Calculated properties

orthorhombic Ag2ZnI4 [#31], iron-for-zinc substitution, on 1 of 4 sublattice sites
functional: r2SCAN
M_tot per cell: 4 μB
largest atomic spin magnetic moment: 3.506 μB

triclinic HfSn3Se8 [#2], phosphorus-for-selenium substitution (site 1 of 4), on 1 of 16 sublattice sites
functional: LDA
remark: doubtful
M_tot per cell: 0.209 μB
largest atomic spin magnetic moment: 0.093 μB

tetragonal Rb2TaSCl5 [#107], arsenic-for-sulfur substitution, on 1 of 4 sublattice sites
functional: PBEsol
M_tot per cell: 1 μB
largest atomic spin magnetic moment: 0.338 μB

double perovskite Sr2GdNbO6, yttrium-for-strontium substitution, dopant: Y, 25%
functional: MS0
remark: doubtful
M_tot per cell: 13 μB

Ca3WO6 [R-3], V substituting for W (site 1 of 2), 1 in 4
functional: r2SCAN
M_tot per cell: 1 μB
largest atomic spin magnetic moment: 0.151 μB

MoSSe, antimony-for-selenium substitution in a sheet, on 1 of 12 sublattice sites
functional: r2SCAN+D3(BJ)-ATM
M_tot per cell: 1 μB
largest atomic spin magnetic moment: 0.218 μB

rhombohedral Zn2CrAl3O8 [#166], neutral chromium-on-zinc antisite defect, periodic cell with 28 atoms
functional: rSCAN
M_tot per cell: 10 μB
largest atomic spin magnetic moment: 3.625 μB

rhombohedral RaB2PbO6 [#148], neutral oxygen self-interstitial, periodic cell with 40 atoms
functional: r2SCAN+rVV10
M_tot per cell: 2 μB
largest atomic spin magnetic moment: 0.794 μB

BiGaO2S [P4mm], P substituting for S, 1 in 6
functional: PBEsol
M_tot per cell: 0.999 μB
largest atomic spin magnetic moment: 0.241 μB

ZnTiF6 [Fm-3m], neutral Ti-on-Zn antisite, 32-atom cell
functional: MVS
M_tot per cell: 2 μB
largest atomic spin magnetic moment: 0.853 μB

tetragonal AgAlSiTe4 [#82], neutral tellurium-on-silver antisite defect, periodic cell with 35 atoms
functional: PBEsol
M_tot per cell: 0.999 μB
largest atomic spin magnetic moment: 0.284 μB

cubic Fr2LiInCl6 [#225], neutral lithium vacancy, periodic cell with 40 atoms
functional: HSE06
remark: doubtful
M_tot per cell: 1 μB

CsAuNH3 [C2/c], Ba substituting for Cs, 1 in 8
functional: r2SCAN
remark: doubtful
M_tot per cell: 0.166 μB
largest atomic spin magnetic moment: 0.008 μB

rhombohedral Pb3SnO6 [#148], indium-for-lead substitution (site 1 of 2), dopant: In, 8.33%
functional: rev-vdW-DF2
remark: doubtful: the moment doesn't fit the electron count, so bands are partly filled on this k-mesh
M_tot per cell: 0.745 μB
largest atomic spin magnetic moment: 0.024 μB

tetragonal ordered Ba0.8Ca0.2F2 [#87], neutral fluorine vacancy (7-fold site), periodic cell with 30 atoms
functional: PBEsol
M_tot per cell: 1 μB
largest atomic spin magnetic moment: 0.037 μB

Sr3Ga3N5 [P-1], neutral Sr vacancy (site 3 of 3), 44-atom cell
functional: r2SCAN
M_tot per cell: 2 μB
largest atomic spin magnetic moment: 0.619 μB